adsorbate-free Ir(111), surface Ir atom (bonded to 9 Ir, and to C of the adsorbate; 0.2 Å above the adsorbate-free surface's top heavy atom) beside intact adsorbed MgCp2, coverage 0.98 per nm² by r²SCAN on r²SCAN+rVV10 geometries (remark: partly dissociated, with a bond stretched by over 18%) -> Bader charge of Ir (ground state) 0.01 e, Bader charge of Ir (with the core hole, counting its charge) -0.14 e